Simulation summary

Task: estimate the r2SCAN+rVV10 result for Au substituting for Li (next to 4 Li and 4 Ni) in Li2NiIn [F-43m] (1 in 16) (remark: doubtful: it includes the strain energy of another functional's geometry).
Answer: substitution energy E_sub -0.6 eV

Q: What does HSE06 give for silicon substituting for phosphorus (SiP) in hexagonal AlGa2N2P [P6_3mc] (1 out of 6)?
A: The substitution energy E_sub is 1.7 eV.